Simulation summary

compound & symmetry & system & functional & remark & hole capture cross section by direct multiphonon emission at 300 K for the defect in charge state 0 [cm²] \\
\hline
wurtzite GaN & P63mc & interstitial Ru, net spin 1 μB at charge +1 and 0 μB at charge 0, in a metastable form at charge 0 & r2SCAN + one-dimensional multiphonon theory with HSE06 coupling & one charge is never the lowest (negative U); one charge would lose its carrier to a band; from an extrapolated curve; such values missed their lab check badly, and real capture can be far faster & 2.7e-23 \\